r2SCAN+rVV10 gives R-type 2L-WSe₂ in a sliding-induced stacking transition from AbA BcB to AbA CaC (vertical pressure P_z = 2 GPa, site labels in bottom-up order, uppercase anions) (remark: not checked against measurements) a 2D elastic stiffness constant C11 of the monolayer of 132.2 N/m and a 2D elastic stiffness constant C12 of the monolayer of 25.9 N/m. one-shot HSE06 on r2SCAN+rVV10 orbitals and geometries predicts that a free-standing (101) slab of tetragonal (P42/nmc) Hf₀.₅Zr₀.₅O₂ with 6 cation layers (clean (1×2) surface unit cell, Hf planes alternating with Zr planes, indexed to a 3.6 × 3.6 × 5.2 Å bulk cell) (remark: not checked against measurements; the k-mesh can miss a band edge) has an IP (surface with the higher vacuum level) of 8.03 eV, a surface ionization potential on the side where the vacuum level lies lower of 7.99 eV, an electron affinity (E_vac − E_C), higher-E_vac face of 2.21 eV, an electron affinity relative to the lower of the film's two vacuum levels of 2.18 eV and a calculated band gap (counting any surface states) of 5.82 eV. hybrid DFT (HSE06) predicts that the H interstitial (Hᵢ) in diamond-cubic Ge (total magnetization (μB): 1 for q = 0, 0 for q = -1, metastable minimum for q = 0) (remark: one charge is never the lowest (negative U)) has a ΔQ (0/-1) of 2.34 amu^½ Å and a largest single-atom relaxation between charge states 0 and -1 of 0.17 Å. CCSD(T)//ωB97X-D3(BJ) gives the reaction SiHI₂(g) + e⁻ → SiHI(g) + I⁻(g) (remark: not checked against measurements) a thermochemical threshold at 0 K of -1.13 eV. r2SCAN+rVV10 on rescaled rev-vdW-DF2 geometries predicts that a single S_Mo defect on a site 4.0 Å under the stepped (321) surface of Mo (remark: the same calculation in rev-vdW-DF2 missed its lab check on pure metals) has a formation energy of substitutional S on the Mo site relative to H₂S(g) − H₂(g) and Mo(s) of 1.54 eV. DFT (r2SCAN) predicts that an O atom (bonded to 3 In and 1 Zn; 2.86 Å from the defect) at interstitial H (charge -1; as H on metal; nearest metals In at 1.9 Å, In at 2.1 Å, In at 2.9 Å, In at 3.0 Å and Zn at 3.4 Å) in a-In–Ga–Zn–O with cation ratio In:Ga:Zn = 4:1:1 (remark: not checked against measurements; a learned potential made the glass; usually not the lowest form at this charge; without the cell's charged background, about 0.2 eV higher per unit of positive charge; with the core hole its sign may differ) has an O 1s binding energy shift in the initial-state approximation, relative to the O mean in the pristine film of 0.25 eV and an O 1s binding energy shift in the initial-state approximation, relative to the same atom without the defect of -0.32 eV. rev-vdW-DF2 gives the surface reaction CH₃N(CH₂)CH₂_ads → CH₃N(CH)CH₂_ads + H_ads on single-crystal Ni(111) (remark: this method missed its lab check) a forward barrier E_a,fwd, referenced to the adsorbed reactant of 0.53 eV. PBEsol on r2SCAN+rVV10 geometries predicts that Ga/Ta co-substituted anatase TiO₂ with 3 Ga and 3 Ta on the Ti sublattice per 8 f.u. (single SQS, zero stress, space group P1, ideal anatase axes with a ≤ b) (remark: not checked against measurements) has an average a-axis dynamical effective charge of gallium of 3.41 e, an average Born effective charge of Ga along the b axis of 3.14 e, a mean cc component of the Born effective charge tensor of Ga of 3.70 e, an average a-axis dynamical effective charge of oxygen of -2.60 e, an average Born effective charge of O along the b axis of -2.80 e and a mean cc component of the Born effective charge tensor of O of -2.40 e.